{"compound": "Ti3CSe", "space_group": "Cmcm", "method": "DFT-r2SCAN", "real dielectric function ε1(633 nm)": -2.1, "optical dielectric constant (imaginary part, 633 nm)": 18}